{"formula": "tetragonal TlBi4F13", "sg": "I-4, tetragonal", "xc": "r²SCAN", "average volume per atom [Å³/atom]": 14.9}
{"formula": "C7H5ClN2O", "sg": "P21/c", "xc": "r2SCAN+rVV10", "average volume per atom [Å³/atom]": 10.2}